Simulation summary

Within r2SCAN, La6PAs5 (space group C2/m) is found to have a smallest first-neighbour distance of lanthanum of 3.058 Å and a first-shell La bond distance (max.) of 3.117 Å.

Within r2SCAN, La4FeCuCo2Ge8 (space group Cm, no. 8) is found to have a smallest first-neighbour distance of lanthanum of 3.147 Å and a first-shell La bond distance (max.) of 3.672 Å.